Relaxed structures from a DFT study of an ordered monolayer of the phosphonic acid C18H39O3P (R-PO(OH)2 → RPO3H* + H*, R = octadecyl, H* on a surface anion) on bare wurtzite ZnO(10-10)

They can include metastable forms, forms that only their symmetry keeps from distorting, and reference structures, such as a clean host or a free molecule. Many lattices were held, and may come from another functional. Learned potentials proposed many of the starting structures, and made any amorphous part.

A slab (36 C, 78 H, 30 O, 2 P and 24 Zn atoms), relaxed in rev-vdW-DF2 with the first 24 atoms held:
170
Lattice="-6.4513 5.1962 0 -3.2257 -5.1962 0 0 0 54" pbc="T T F"
O -4.84 -3.225 1
O -8.066 1.972 1
O -4.84 1.972 1
Zn -8.07 0.163 1.344
Zn -4.844 0.163 1.344
Zn -1.618 0.163 1.344
Zn -3.227 -2.618 1.815
Zn -6.453 2.578 1.815
Zn -3.227 2.578 1.815
O -6.457 -0.655 1.964
O -3.231 -0.655 1.964
O -6.457 4.541 1.964
O -3.223 -3.256 3.765
O -6.449 1.941 3.765
O -3.223 1.941 3.765
Zn -6.452 -0.017 3.878
Zn -3.227 -0.017 3.878
Zn -6.452 5.179 3.878
Zn -4.836 -2.64 4.675
Zn -8.061 2.556 4.675
Zn -4.836 2.556 4.675
O -8.065 -0.666 4.758
O -4.839 -0.666 4.758
O -1.613 -0.666 4.758
O -4.855 -3.247 6.597
Zn -8.076 -0.028 6.647
Zn -4.83 -0.032 6.643
Zn -1.596 -0.033 6.643
O -4.842 1.947 6.586
O -8.057 1.955 6.605
Zn -3.235 -2.66 7.575
O -6.452 -0.651 7.585
O -3.211 -0.667 7.591
Zn -6.431 2.532 7.614
Zn -3.249 2.553 7.598
O -6.451 4.531 7.631
Zn -6.469 -0.023 9.442
Zn -3.167 0.055 9.417
O -3.268 -3.298 9.46
O -6.424 1.937 9.503
O -3.293 2.001 9.489
Zn -6.467 5.107 9.522
O -4.797 -0.667 10.312
Zn -4.851 -2.676 10.447
O -8.034 -0.752 10.44
Zn -8.087 2.495 10.449
O -1.65 -0.709 10.477
Zn -4.894 2.435 10.816
H -4.642 -0.263 11.217
H -8.092 -0.194 11.281
H -1.705 -0.414 11.52
O -8.256 1.28 12.027
O -4.11 1.068 12.17
O -5.236 -2.693 12.322
O -6.293 2.838 12.339
O -1.931 -0.007 12.891
P -2.734 1.288 12.948
P -7.171 1.785 13.022
H -5.367 0.624 13.087
O -6.29 0.551 13.511
H -2.393 -2.175 14.1
H -4.207 2.253 14.501
C -8.016 2.393 14.472
H -5.237 -1.589 14.592
C -3.206 1.804 14.631
H -6.681 4.037 14.812
H -8.456 1.512 14.975
H -3.34 0.898 15.247
C -5.529 -2.357 15.327
C -7.116 3.207 15.398
H -4.597 -2.833 15.683
H -6.276 2.588 15.765
H -7.239 -1.312 16.119
H -2.393 -0.985 16.199
H -5.296 0.241 16.348
C -6.265 -1.683 16.495
H -3.598 -4.756 16.62
C -1.449 -1.422 16.577
C -5.518 -0.507 17.133
H -6.502 -2.435 17.272
H -1.742 -2.238 17.266
C -0.679 -0.348 17.336
H -4.541 -0.849 17.527
H -6.192 4.425 17.744
H -7.298 0.486 17.86
H -2.471 0.614 18.054
H -5.415 2.129 18.123
H -3.807 -2.961 18.333
C -6.316 0.163 18.26
C -1.494 0.284 18.459
C -5.618 1.367 18.901
H -6.539 -0.587 19.044
C -4.021 -3.724 19.108
H -1.724 -0.48 19.227
H -4.628 1.054 19.287
H -3.036 -4.042 19.502
H -7.411 2.322 19.652
H -5.83 -2.795 19.836
H -5.532 3.979 19.921
C -6.422 2.006 20.039
H -3.981 -1.111 20.057
C -4.837 -3.088 20.228
C -5.73 3.208 20.691
C -4.159 -1.869 20.845
H -6.629 1.241 20.813
H -1.805 1.355 21.017
H -4.737 2.897 21.071
H -3.158 -2.158 21.221
H -1.08 -1.062 21.463
H -5.966 -0.955 21.602
H -8.895 0.62 21.693
H -4.114 0.74 21.805
C -6.532 3.835 21.836
C -4.964 -1.241 21.979
C -9.076 -0.146 22.472
C -4.286 -0.02 22.593
H -6.717 3.07 22.616
H -5.141 -1.999 22.767
H -8.075 -0.442 22.843
H -3.282 -0.308 22.961
H -1.202 0.763 23.253
H -2.58 -2.729 23.447
H -6.087 0.892 23.365
C -3.422 -4.717 23.619
H -4.233 2.585 23.567
C -5.084 0.604 23.735
C -2.748 -3.489 24.236
H -0.364 -0.281 24.407
C -4.403 1.823 24.352
H -5.258 -0.158 24.52
H -8.193 1.426 24.603
H -3.397 1.533 24.716
H -4.552 -2.579 25.015
H -6.201 2.734 25.133
H -2.705 -0.872 25.208
H -7.57 -0.77 25.339
C -3.545 -2.862 25.381
C -5.197 2.444 25.499
C -2.872 -1.632 25.996
C -7.741 -1.535 26.122
H -3.711 -3.62 26.171
H -5.369 1.679 26.282
H -1.866 -1.913 26.364
H -6.736 -1.826 26.485
H -4.676 -0.722 26.77
H -6.315 4.569 26.902
H -2.833 0.981 26.995
C -3.673 -1.01 27.141
H -7.682 1.066 27.115
C -8.537 -0.916 27.27
C -3.001 0.21 27.772
H -3.847 -1.775 27.923
C -7.86 0.302 27.897
H -1.996 -0.075 28.14
H -5.482 3.514 28.052
H -6.859 0.012 28.272
H -4.803 1.113 28.55
H -3.214 -3.987 28.657
H -6.163 -2.379 28.818
C -3.804 0.817 28.923
H -7.814 2.927 28.894
C -8.666 0.925 29.037
C -3.119 2.025 29.563
H -3.983 0.039 29.689
C -7.986 2.147 29.654
H -8.844 0.16 29.817
H -5.369 -3.451 29.993
H -7.005 1.88 30.082
H -3.73 2.459 30.371
H -2.143 -2.605 30.458
